DFT results

r²SCAN predicts that N diffusion along the coincidence interface of Ir(111) with Si-terminated 3C-SiC(111) (matched at 4:3 surface cells, rotated by 30°, SiC strained by 1.9% and 1.9%) (remark: this method missed its lab check; an idealized interface) has a barrier to interstitial diffusion of N along [-101] of 1.91 eV and a barrier to interstitial diffusion of N along [1-21] of 1.91 eV.